| Formula | Symmetry | Case | Theory | Result |
|---|---|---|---|---|
| NaAlO2 | P63/mmc | on the lattice of AgAlO2 | DD-RSH-CAM | computed electronic band gap 4.8 eV |
| Be8HfTi3 | Fmmm | - | PBEsol | V/N 12 A^3/atom |
| LiLu₂NbO₆ | P2₁/c, No. 14 | (010) biaxial strain, ε∥ = +1.6%, ε⊥ = 0 | r2SCAN | computed lowest direct band-gap energy E_dir 4.042 eV |
| Pd₅Mg | C2/m, No. 12 | - | PET-OMat-S (machine-learned potential) | heat of formation -0.3 eV/atom |